Computed values

a-Al$_{2}$O$_{3}$ with a surface OH coverage of 7.2 per nm², reaction O-H* + MoO2(acac)2 → O-MoO2(acac)* + Hacac (MoO2(acac)2 = bis(acetylacetonato)dioxomolybdenum) at a full inhibitor layer of acetic acid (bound by AcOH + OH* → C2H3O2* + H2O; 5.4 per nm²), less one molecule per cell,, supercell area 1.11 nm², p$_{gas}$ = 10 Pa / transition-state theory on ωB97M-V//r2SCAN+rVV10 (remark: not checked against measurements; one patch of a glass that a learned potential made; the inhibitors move aside, over an unknown barrier; the reference layer relaxed to a lower form; the slab has a lower form; with estimated vibrations) / log10 of the site-normalized net reaction rate in s⁻¹ at 150 °C, with competing channels neglected -19.0 / log10 of the site-normalized net reaction rate in s⁻¹ at 250 °C, with competing channels neglected -15.8 / log10 of the site-normalized net reaction rate in s⁻¹ at 350 °C, with competing channels neglected -14.0
amorphous HfO2 with 6.7 OH per nm², reaction O-H* + GaMe3 → O-GaMe2* + CH4 (GaMe3 = trimethylgallium) at a full inhibitor layer of aniline (bound by aniline + OH* → C6H6N* + H2O; 4.2 per nm²), 1.19 nm² cell / r2SCAN+rVV10 (remark: one patch of a glass that a learned potential made) / Bader net atomic charge of the reacting H at the saddle point 0.43 e / Bader net atomic charge of the reacting Ga at the saddle point 1.44 e / Bader net atomic charge of the reacting C at the saddle point -0.48 e
bare (0001) face of ruthenium, reaction [C9H21NO3Si]H* + Ru(EtCp)2 → [C9H21NO3Si]Ru(EtCp)* + EtCpH (Ru(EtCp)2 = bis(ethylcyclopentadienyl)ruthenium) at a full inhibitor layer of (3-aminopropyl)triethoxysilane (bound by APTES → SiC9H22NO3* + ½ H2; 1.3 per nm²), supercell area 1.57 nm², p$_{gas}$ = 10 Pa / transition-state theory on rev-vdW-DF2//r2SCAN+rVV10 (remark: not checked against measurements; from a constrained structure, not a true saddle; with estimated vibrations) / lg(k/s⁻¹) for the reaction starting from the adsorbed state, 250 °C -10.5
TiN(111) terminated by a full O overlayer where the next N plane would sit, with one H per three O, reaction Ru(tmm)(CO)3 → Ru(tmm)(CO)2* + CO (Ru(tmm)(CO)3 = tricarbonyl(trimethylenemethane)ruthenium) at a full inhibitor layer of 3-hexyne (bound by hexyne + H* → C6H11*; 3.1 per nm²), less one molecule per cell,, supercell area 1.62 nm², p$_{gas}$ = 10 Pa / transition-state theory on r2SCAN+rVV10 (remark: not checked against measurements; a spectator ligand has slipped on or left its metal; from a constrained structure, not a true saddle; the true top may be higher; with estimated vibrations) / Arrhenius activation energy at 250 °C, relative to the adsorbed state 2.91 eV / log10 of the forward prefactor in s⁻¹ at 250 °C, with the adsorbed state as the initial state 13.3 / lg(k/s⁻¹) for the reaction starting from the adsorbed state, 250 °C -14.7 / log10 of the reaction probability per surface collision at 250 °C -29.1
amorphous MoO$_{3}$ with 4.1 OH/nm² (model of the native oxide on Mo), HfCl4 adsorbed on a full inhibitor layer of pyridine (bound by pyridine → C5H4N* + H*; 2.0 per nm²), A = 1.46 nm² per cell / transition-state theory on HSE06-D3(BJ)//r2SCAN+rVV10 (remark: not checked against measurements; its electronic state is in doubt; one patch of a glass that a learned potential made; with estimated vibrations) / molecular desorption activation energy from the local Arrhenius slope at 250 °C 2.21 eV / log10 of the rate coefficient for molecular desorption in s⁻¹ at 150 °C -8.5 / log10 of the rate coefficient for molecular desorption in s⁻¹ at 250 °C -3.5 / log10 of the rate coefficient for molecular desorption in s⁻¹ at 350 °C -0.1
bare (111) face of copper, trihydrido(trimethylamine)aluminium adsorbed on a full inhibitor layer of butanethiol (bound by BuSH → C4H9S* + ½ H2; 6.1 per nm²), supercell area 1.48 nm², p$_{gas}$ = 10 Pa / transition-state theory on r2SCAN+rVV10 (remark: not checked against measurements; with estimated vibrations) / log10(θ) at adsorption-desorption equilibrium for the intact molecule, 250 °C, reactions ignored -10.7
amorphous SiO2 with 4.1 OH per nm², tris(methylcyclopentadienyl)yttrium adsorbed on a full inhibitor layer of (dimethylamino)trimethylsilane (bound by SiMe3(NMe2) + H* → SiC3H9* + C2H7N; 2.8 per nm²), less one molecule per cell,, 1.45 nm² cell / r2SCAN+rVV10 (remark: one patch of a glass that a learned potential made; the slab has a lower form) / closest H···O contact, H of the molecule to O of the surface 2.40 Å / h(Y) of the precursor above the uppermost heavy atom of the unperturbed layer 1.6 Å / net Bader charge of the adsorbed molecule 0.02 e
bare (110) face of molybdenum, Mo(CO)6 adsorbed on a full inhibitor layer of hexafluoroacetylacetone (enol) (bound by Hhfac → C5HO2F6* + ½ H2; 2.6 per nm²), less one molecule per cell,, A = 1.54 nm² per cell / transition-state theory on r2SCAN+rVV10 (remark: not checked against measurements; with estimated vibrations) / log10 A (s⁻¹), molecular desorption, 250 °C 20.5 / log10 of the rate coefficient for molecular desorption in s⁻¹ at 150 °C 7.0 / log10 of the rate coefficient for molecular desorption in s⁻¹ at 250 °C 9.6 / log10 of the rate coefficient for molecular desorption in s⁻¹ at 350 °C 11.3
bare (110) face of tungsten, tris(acetylacetonato)ruthenium adsorbed, A = 1.48 nm² per cell / transition-state theory on rev-vdW-DF2//r2SCAN+rVV10 (remark: this method missed its lab check on desorption; crowded by its periodic images; the adsorbed molecule has a nearly broken bond) / molecular desorption activation energy from the local Arrhenius slope at 250 °C 7.16 eV / log10 of the rate coefficient for molecular desorption in s⁻¹ at 150 °C -60.3 / log10 of the rate coefficient for molecular desorption in s⁻¹ at 250 °C -43.9 / log10 of the rate coefficient for molecular desorption in s⁻¹ at 350 °C -32.9 / log10 of the rate coefficient for molecular desorption in s⁻¹ at 450 °C -24.9
NH$_{2}$/NH-terminated amorphous Si$_{3}$N$_{4}$ (4.3 NH$_{2}$/nm², 4.3 NH/nm²), reaction [C9H21NO3Si]H* + HfCl4 → [C9H21NO3Si]HfCl3* + HCl at a full inhibitor layer of (3-aminopropyl)triethoxysilane (bound by APTES → SiC9H22NO3* + H*; 1.7 per nm²), A = 1.16 nm² per cell / ωB97M-V//r2SCAN+rVV10 (remark: not checked against measurements; from a constrained structure, not a true saddle; its edge-sharing tetrahedra may be unusually reactive; one patch of a glass that a learned potential made; the products lie above the transition state; the reference layer relaxed to a lower form; the slab has a lower form) / E$_{TS}$ relative to the separated reactants -0.09 eV